r²SCAN run on triclinic EuOsO4 (No. 2), recoil-free γ-ray resonance absorption by osmium-189 finished: average isomer shift relative to a ¹⁸⁹Ir source = -0.15 mm/s
r2SCAN+rVV10 run on orthorhombic TaOsTe4 (No. 31), recoil-free γ-ray resonance absorption by osmium-189 finished: average isomer shift relative to a ¹⁸⁹Ir source = 0.64 mm/s
r²SCAN run on hexagonal Laves phase YbOs2, recoil-free γ-ray resonance absorption by osmium-189 finished: average isomer shift relative to a ¹⁸⁹Ir source = -1.53 mm/s
r²SCAN run on monoclinic U3NpOs2 (No. 8), recoil-free γ-ray resonance absorption by osmium-189 finished: average isomer shift relative to a ¹⁸⁹Ir source = -0.94 mm/s
r²SCAN run on tetragonal Sr11Os4O24 (No. 88), recoil-free γ-ray resonance absorption by osmium-189 finished: average isomer shift relative to a ¹⁸⁹Ir source = -1.54 mm/s